Calculated properties

crystal; symmetry; system; theory; remark; result
SSb3Te4Y8; R-3m, #166; Si atom occupying a Sb lattice site, site fraction 1/6; r²SCAN; -; density of states within about 0.4 eV of the Fermi level 0.404 states/eV per atom
CsKCd2Sb2; P-3m1; (11-20) surface, 4.8 Å film; r²SCAN; -; ionization energy 3.08 eV
ordered NbMoS1.5Se2.5; P3m1, #156; As atom occupying a Se lattice site (site 2 of 5), site fraction 1/15; HSE06; doubtful: it includes the strain energy of another functional's geometry; substitution energy 1.63 eV
antimony telluride; P-3m1, #164; atomically thin sheet, 2 ML; rVV10; -; cleavage energy 0.39 J/m2
Ni4P2Yb; P4_2/mnm, #136; (001)-oriented surface, 5.3 Å thick; r²SCAN; -; work function 3.97 eV
BaSrCa2Te8; P422; -; LDA; doubtful: it includes the strain energy of another functional's geometry; formation energy -1.16 eV/atom
Ni6SnTe2; I4mm, #107; (100)-oriented surface, 3.7 Å thick; optB88-vdW; doubtful: it includes the strain energy of another functional's geometry; surface energy 1.13 J/m2
Hf6In2Pt; P-62m, #189; neutral In on the Hf site (14-fold site), 27-atom supercell, referenced to the pure elements; r²SCAN; -; formation energy 0.24 eV
B2PSb; R3m; As substituting for P (site 2 of 2), 1 in 18; r²SCAN; -; "lattice constant a 3.480 Å; lattice constant c 34.09 Å; mean distance from the doped site to its 4 nearest neighbours 2.143 Å; change in volume per atom 0.375 %"
Sc5AsSe5; C2/m; -; MACE-MPA-0 (machine-learned potential); without LO-TO splitting; highest zone-center phonon frequency 231 cm-1
Sn3S4Se2; -; As substituting for Se in a sheet, 25% As; HSE06; -; calculated gap between filled and empty levels 0.000 eV
Ba2LaN2; C2/m; -; r2SCAN+D3(BJ); -; density of states within about 0.4 eV of the Fermi level 0.310 states/eV per atom